DFT results

* IrAl (CsCl prototype), Σ5 (310)[001] symmetric tilt GB, Ag on Ir site, areal solute density 1/0.85 nm⁻²: PBEsol (remark: not checked against measurements) min E_seg vs. substitutional solute in bulk IrAl (E_seg < 0: segregation favored) -0.83 eV
* reaction Al(C2H5)3* + ZrCpCl3* → Al(C2H5)3Cl* + ZrCpCl2* on Al-terminated D023-ZrAl3(110): rev-vdW-DF2 Zr-Cl bond length in the transition state (breaking bond) 3.74 angstrom, d(Al–Cl) at the transition state for the incipient bond 2.67 angstrom, TS imaginary mode frequency with a frozen slab (absolute value) 86 cm⁻¹, Q_ads^TS (Bader, net) -1.51 e, zero-point energy contribution to the forward activation barrier -0.01 eV
* amorphous Si3N4 with 4.3 NH2 and 4.3 NH per nm², reaction NH2* + H2O2 → OOH* + NH3 (surface group's replacement), in-plane supercell area of 1.16 nm²: r2SCAN+rVV10 (remark: one patch of a glass that a learned potential made) ZPE(TS) − ZPE(adsorbed reactants) 0.02 eV, zero-point energy of the transition state relative to that of the isolated reactants 0.11 eV, zero-point vibrational energy (ZPVE) correction to the adsorption energy prior to reaction 0.09 eV
* amorphous oxide of In and Zn in the atomic ratio 1:3, O atom (bonded to 1 In and 4 Zn; to 1 In and 3 Zn without the defect; 3.64 Å from the defect) at an O vacancy holding one H (charge -1; as H on metal; the missing O was bonded to 2 In and 2 Zn; nearest metals Zn at 1.9 Å, In at 1.9 Å, Zn at 2.1 Å, In at 2.4 Å and Zn at 2.7 Å): LAK on r2SCAN geometries (remark: such values missed their lab check; a learned potential made the glass; it may ionize in a larger cell; metals trap two of the electrons, and in HSE06 such forms are almost never as stable as charge +1) C_Q (e²qQ/h) of ¹⁷O 2.16 MHz
* non-crystalline La2Si2O7, reaction Si-O + HF → Si-F + H-O of one molecule with one Si-O bond, final state for a typical Si–O bond (1.6 Å), Si coordinated by 4 O, leaving O coordinated by 1 Si and 2 La, angles to the bond 124° and 134°: r2SCAN+rVV10 (remark: a learned potential made the glass; other bonds change too; the molecule splits at another bond first) leaving-group distance d(Si–O_lg) at the attacked Si 3.29 angstrom, Si···F separation of the attacked centre and the guest molecule's F 1.61 angstrom, r(F_mol···H_transferred) 2.13 angstrom, internuclear distance r from the migrating H to the leaving-group O 0.97 angstrom
* Si (silicon), carbon–antimony defect pair (C_i–Sb_Si), overall spin moment 1 μB when the defect charge is 0, 0 μB when it is -1: r2SCAN (remark: one charge would lose its carrier to a band; such barriers missed their lab check, and real ones can be far lower) classical electron capture barrier at charge 0 from the configuration coordinate diagram 0.05 eV, nonradiative electron capture barrier in the Marcus approximation, charge state 0 before capture 0.04 eV, Eb (Marcus), hole capture, q = -1 0.79 eV
* model 3 of the SiO2/Si(001) interface, O atom (bonded to 2 Si at 1.61 to 1.62 Å with an angle of 155°; 4.2 Å from the defect's centre; 0.3 Å into the amorphous SiO2 from the interface) at a Si vacancy with added 4 H (charge 0; 3.4 Å into the Si from the interface) in a stack: HSE06 (remark: one small model of the interface) IAO-derived net atomic charge q(O) in the ground state -0.91 e
* wurtzite AlN (P63mc), Ga on Al's site next to interstitial N, in its lowest form at each charge: DD-r2SCAN (remark: not checked against measurements) min eig(Pij), elastic dipole tensor, q = +2, EF − E_VBM = 0 (positive for expansion) 10.4 eV, intermediate principal component of the defect elastic dipole in charge state +2, Fermi energy at the valence-band maximum, positive for a defect that expands the host 11.5 eV, highest elastic dipole principal value for the defect with charge +2, Fermi level at the top of the valence band (expansion positive) 33.5 eV
* cubic SrTiO3 (Pm-3m) with Sb on 3.7% of the Ti sites (6.2×10²⁰ cm⁻³), periodic array of neutral dopants, at the undoped r2SCAN lattice, no spin-orbit coupling: LAK on r2SCAN geometries (remark: the same calculation in HSE06 missed its lab check; forms that distort the whole host were lower) m*_opt (undoped host, rigid bands, same electron concentration) 0.748 m0, unscreened ħω_p (undoped host, rigid bands, same electron concentration) 1.07 eV
* O interstitial near the amorphous HfO2/amorphous In3GaZn2O8 interface, depth 5.9 Å in amorphous HfO2 measured from interface 1, bonds to 2 Hf and 1 O in the +2 charge state and to 3 Hf in the -2 state, Fermi energy at the VBM of a-In3GaZn2O8, referenced to molecular O2: HSE06 (remark: one site in one model; includes a wider rearrangement of the stack; the defect moves or rebonds away from this site; not converged with the cell's size; its depth differs with its charge; not checked against measurements) E_form(q = -2) 3.61 eV
* Ti2CN (I4_1/amd), interstitial vanadium diffusion, chemically ordered alloy: RPBE on r2SCAN geometries (remark: not checked against measurements) activation energy for migration in the [100] direction 0.64 eV, activation energy for migration in three dimensions 0.97 eV, solution energy at the highest saddle point, relative to bulk V 7.63 eV
* β-Ga2O3 (C2/m), Au on Ga's site, on the Ga site with 6 O neighbours at a mean 2.00 Å, net spin 1 μB at charge -1 and 0 μB at charge -2: HISS (remark: it has rearranged away from the named sites; such values missed their lab check) vertical optical ionization energy, electron to the conduction band, initial charge state -2 2.85 eV
* monoclinic HfO2 (P21/c), F on O's site next to Zr on Hf's site, charge 0, spin 1/2, on the O site with 3 Hf at a mean 2.08 Å, about C1 symmetry, nucleus: Hf with 7 O at 2.05 to 2.25 Å, 3.36 Å from the atom with the most spin: DD-PBE0 on HSE06 geometries net spin within the atom's Voronoi cell 0.022 electrons
* one Pb atom on free-standing monolayer 1H-MoS2 with O in place of both S atoms of one column, where it lands, in a periodic sheet of 81 atoms: HSE06+rVV10 on r2SCAN+rVV10 geometries HOMO energy relative to the vacuum level on the atom's side -4.47 eV, ε_LUMO relative to E_vac on the atom's side -4.12 eV
* zinc-blende GaAs (F-43m), Ga on As's site next to Si on As's site, charge +1, spin 1, about Cs symmetry, nucleus: As with 4 Ga at 2.43 to 2.47 Å, 4.03 Å from the atom with the most spin, mean of 2 alike: HSE06 (remark: the ground state is unsure; the isotropic part lacks core polarization; in a test radical the isotropic part was over 25% off the all-electron value) ⁷⁵As isotropic hfcc 12.2 MHz, ⁷⁵As anisotropic hyperfine constant b (A∥ = a + 2b) 9.07 MHz
* amorphous oxide of Ga and Zn in the atomic ratio 2:1, O atom (bonded to 2 Ga and 1 Zn; 2.83 Å from the defect) at interstitial H (charge -1; as a hydroxyl; nearest metals Ga at 2.4 Å, Zn at 2.7 Å, Ga at 2.8 Å, Ga at 3.0 Å and Ga at 3.0 Å): LAK on r2SCAN geometries (remark: such values missed their lab check; a learned potential made the glass; metals trap two of the electrons) C_Q (e²qQ/h) of ¹⁷O 5.29 MHz